Simulation summary

Calculations on layered hexagonal (held flat) GaN with Lu on 33.3% of the cation sites (stress-free, one quasi-random Ga32Lu16N48 cell) with DFT-PBEsol (remark: not checked against measurements) yield an a-axis lattice parameter of 3.511 Å and a lattice parameter c of 4.671 Å.
Calculations on CH3C* dissociation into CH3* and C* on Cu(111) with RPBE//rev-vdW-DF2 (remark: not checked against measurements) yield a ΔE_rxn (species adsorbed separately) of 2.10 eV.
Calculations on the gas-phase reaction Mo(EtCp)(CO)2(NO) → Mo(EtCp)(CO)2 + NO with a collision-limit estimate on r2SCAN-D4//PBE0-D3(BJ) (remark: not checked against measurements; a ground state's spin is unsure) yield an upper limit of log10 k∞ (k∞ in s⁻¹) at 200 °C of -21.7, an upper limit of log10 k∞ (k∞ in s⁻¹) at 300 °C of -14.5 and an upper limit of log10 k∞ (k∞ in s⁻¹) at 400 °C of -9.5.
With DLPNO-CCSD(T)/CBS//B3LYP-D4 plus ωB97M-V/SMD solvation, we obtain for the wet-etch reaction in which aqueous F⁻ breaks the Ge-H bond of a Ge(SiH3)(OH)2-H cluster modeling SiGe (associative alternative to the lowest reaction path identified, at 1 M etchant with 3 more explicit waters) (remark: this method missed its lab check; ωB97M-V's barriers for Ge and SiGe are far above those from measured etch rates) a ΔG‡ at 25 °C (maximum rise in G from the reactants or any prior minimum) of 158.8 kJ/mol.
With r2SCAN on r2SCAN+rVV10 geometries, we obtain for a C atom (bonded to H, C and N, and to Ru of the surface) of intact adsorbed pyridine on bare RuAl(110) (coverage 1.00 per nm²) a Bader charge on C in the ground state of 0.10 e, a Bader charge of C with the core hole (hole charge included) of -0.87 e and an adsorbate Bader electron gain in the core-hole state (overstates charge transfer) of 0.85.
Calculations on a Si vacancy near the SiO2/Si(001) interface (model 3) (0.6 Å into the Si from interface 2, at a site bonded to 2 O + 2 Si) with TASK (remark: one site in one model; shallow levels aren't counted; includes a wider rearrangement of the stack) yield a charge state of lowest formation energy over the whole Si band gap of 0.00 e.
With r2SCAN ΔSCF, we obtain for an In atom (neighbours O at 2.02, 2.08, 2.16 and 2.18 Å; H at 1.85 Å; nearest metal In at 3.17 Å; 1.85 Å from the defect) at an O vacancy holding one H (charge -1; as H on metal; the missing O was bonded to 3 In; nearest metals In at 1.5 Å, In at 2.1 Å, In at 2.4 Å, Zn at 2.4 Å and In at 3.6 Å) in amorphous oxide of In and Zn in the atomic ratio 2:1 (remark: not checked against measurements; a learned potential made the glass; it may ionize in a larger cell; metals trap two of the electrons, and in HSE06 such forms are almost never as stable as charge +1; includes a lasting rearrangement of the glass; without the cell's charged background, about 0.2 eV higher per unit of positive charge) an In 3d core-level binding energy shift relative to the In average in the defect-free film of -0.16 eV.
Calculations on In-substituted rutile TiO2 with interstitial lithium (8-f.u. supercell, 2 In_Ti, 2 Li_i) (space group C2, lowest-energy configuration sampled, fully relaxed at zero pressure, a ≤ b in the parent rutile frame) with PBEsol on r2SCAN+rVV10 geometries (remark: this method missed its lab check) yield an optical dielectric constant along the a axis of 5.59, an ε^∞_bb of 5.72 and an ε_∞ along c of 6.53.
Calculations on a freestanding (011)-oriented HfO2 thin film 8 cation layers thick, cut from the ferroelectric orthorhombic Pca2_1 phase (polar axis ∥ c, biaxial strain ε = +3%, uncapped, P+ and P− faces as in the as-cut film) with PBEsol on r2SCAN+rVV10 geometries (remark: not checked against measurements) yield an energy of the corresponding bulk at the same strain with respect to unstrained monoclinic (P21/c) bulk of 124.7 meV per cation.
Calculations on interstitial C (C_i) in zinc-blende Si0.5Ge0.5 (an ordered alloy, charge -1, spin 1/2, about Cs symmetry, nucleus: Ge with 4 Si at 2.42 to 2.51 Å, 3.45 Å from the atom with the most spin) with hybrid DFT (HSE06) (remark: the isotropic part lacks core polarization) yield a ⁷³Ge principal hyperfine coupling constant of smallest magnitude of -35.1 MHz, a ⁷³Ge hyperfine principal value A_2 (ordered by magnitude) of -37.6 MHz and a ⁷³Ge principal hyperfine coupling constant (largest in magnitude) of -38.9 MHz.
With ωB97X-D3(BJ), we obtain for the transition state of the gas-phase protolysis Al(CH3CH(CH3)O)(CH3)2 + HCOOH → Al(CH3CH(CH3)O)(HCOO)(CH3) + CH4 (singlet pathway) an unsigned imaginary frequency ν_i of 854 cm^-1 and a Hirshfeld charge of the first reactant fragment of -0.06 e.
Calculations on Mg on the C site (Mg_C) in 4H-silicon carbide (4H, C k site, charge state +2, 2 unpaired electrons, off-site Mg, free-carrier scattering neglected, defect concentration 1×10²⁰ cm⁻³) with r2SCAN + T-matrix and Boltzmann transport (remark: this method missed its lab check on dopants that give free carriers; the defect's scattering is probably a little low; leaves out scattering by the defect's spin or reorientation; may not be converged in the phonon mesh) yield an in-plane (⊥ c) lattice thermal conductivity at 300 K of 159 W/m-K and a lattice thermal conductivity along the c axis at 300 K of 153 W/m-K.
With HSE06 on r2SCAN geometries, we obtain for a Zn atom (bonded to 5 O; 3.66 Å from the defect) at an O vacancy (charge 0; the missing O was bonded to 3 Ga; nearest metals Ga at 1.4 Å, Ga at 1.6 Å, Ga at 3.3 Å, Zn at 3.3 Å and Zn at 3.3 Å) in a-In–Ga–Zn–O with cation ratio In:Ga:Zn = 1:3:2 (remark: such values missed their lab check; a learned potential made the glass) a zinc-67 quadrupolar coupling C_Q of 14.3 MHz.
With RPBE on r2SCAN geometries, we obtain for Si diffusion by exchange with a vacancy in tantalum carbide (TaC) (Fm-3m, no. 225) (C-site substitutional–vacancy pair, vacancy also on the C site) (remark: the same calculation in r2SCAN missed its lab check) an extrinsic diffusion activation energy (fixed vacancy concentration) of 2.99 eV.
With ωB97M-V/SMD//B3LYP-D4, we obtain for the third intermediate in the aqueous cleavage of the Si-O bond of Si(OSiH3)F2-OSiH3 (a cluster model of SiO2) by HF2⁻ (3 further explicit waters, etchant at 1 mol/L, associative path; at this point: adduct) a Wiberg index of the scissile Si–O bond to the leaving group of 0.37, a net atomic charge of the silicon centre from intrinsic atomic orbitals of 1.96 e and an IAO-derived partial atomic charge on the O being displaced of -0.84 e.
Calculations on the 12 Zn atoms in a-In–Ga–Zn–O with cation ratio In:Ga:Zn = 1:4:1 (melt-quench model no. 2, without defects) with DFT (r2SCAN) (remark: not checked against measurements; a learned potential made the glass) yield a standard deviation of the initial-state Zn 1s core-level shift across atoms of 0.25 eV, a minimum initial-state Zn 1s binding energy shift relative to the mean of -0.39 eV and a maximum initial-state Zn 1s binding-energy shift relative to the mean over these atoms of 0.40 eV.
With B3LYP-D4/C-PCM, we obtain for the aqueous cleavage of the In-N bond of InCl2(H2O)-NH2 (a cluster model of InN) by water (3 further explicit waters, in pure water, hydrolysis) (remark: this method missed its lab check; the metal has fewer neighbors than in many solids, so may react far more easily than its film; the metal may hold too few waters; ωB97M-V's barriers on metals are below measured ones) a free energy rise between the two structures that determine the ωB97M-V barrier (25 °C) of 53.1 kJ/mol.
With optB88-vdW//r2SCAN+rVV10, we obtain for the reaction Ru(tmm)(CO)3 → C7H5O3Ru* + H* (by C-H scission; Ru(tmm)(CO)3 = tricarbonyl(trimethylenemethane)ruthenium) on OH-terminated disordered RuO2 layer on Ru(0001) at 3.8 OH/nm², modelling native ruthenium oxide (1.57 nm² of surface per supercell) (remark: r2SCAN+rVV10 missed its lab check on barriers; its electronic state is in doubt; one patch of a glass that a learned potential made) a ΔE‡ relative to the separated reactants of 0.47 eV.
Calculations on cyclic CH2CH2CHCHCH adsorbed on the Ru(10-11) surface with r2SCAN+rVV10//rev-vdW-DF2 (remark: the same calculation in rev-vdW-DF2 missed its lab check) yield a formation energy w.r.t. CH4(g) + H2(g) of 3.55 eV.
Calculations on a C atom (in C3H6O2; bonded to 2 O and C, and to Si of the surface) of reacted EtCOOH (inserted into a surface Si-Si bond) on Si(100)-(2×1), with one H on each dimer atom (coverage 0.85 per nm²) with r2SCAN ΔSCF on r2SCAN+rVV10 geometries (remark: other products may be lower) yield a C 1s binding energy (referenced to the vacuum level of the adsorbate-free surface, calibrated to one measured line) of 291.83 eV.
Calculations on CH2CO* + O* -> CHCO* + OH* on Co (0001) with harmonic transition-state theory on rev-vdW-DF2 (remark: this method missed its lab check on barriers) yield a log₁₀(k_1/s⁻¹), forward step, per site with θ = 1 for each adsorbed reactant, T = 200 °C of 3.5, a log₁₀(k_1/s⁻¹), forward step, per site with θ = 1 for each adsorbed reactant, T = 300 °C of 5.3, a log₁₀(k_1/s⁻¹), forward step, per site with θ = 1 for each adsorbed reactant, T = 400 °C of 6.5 and a log10 of the reverse reaction rate per site in s⁻¹ at unit coverages and 300 °C of 2.9.
Calculations on a Zn atom (bonded to 4 O; 3.37 Å from the defect) at an O vacancy (charge +2; the missing O was bonded to 1 In and 3 Zn; nearest metals Zn at 2.1 Å, In at 2.2 Å, Zn at 2.3 Å, Zn at 2.4 Å and In at 3.4 Å) in amorphous oxide of In and Zn in the atomic ratio 1:3 with DFT (r2SCAN) (remark: such values missed their lab check; a learned potential made the glass; includes a lasting rearrangement of the glass) yield a zinc-67 quadrupolar coupling C_Q of -19.4 MHz and an electric field gradient asymmetry parameter of 0.80.
With DFT (r2SCAN), we obtain for titanium (Ti) (P63/mmc, no. 194) (sheared along [-12-10] on (10-10), cell otherwise free to relax) (remark: this method missed its lab check; in r2SCAN the structure is unstable, or nearly so, even before it's strained; sensitive to the electronic smearing; earlier instabilities weren't tested) an ideal shear strength τ_max (first peak of true stress vs. strain) of 4.09 GPa and a theoretical strength as a fraction of the shear modulus (τ_th/μ) of 0.079.
With DD-r2SCAN, we obtain for W on Ga's site in InGaZnO4 (P2/m) (with its cations ordered, net spin 0 μB at charge +3 and 1 μB at charge +2) (remark: such barriers missed their lab check, and real ones can be far lower) a Marcus barrier for conduction-band electron capture by the +3 charge state of 0.02 eV, a classical barrier for hole capture at charge state +2 (configuration-coordinate diagram) of 0.59 eV and an E_b (Marcus), hole capture, q = +2 of 0.51 eV.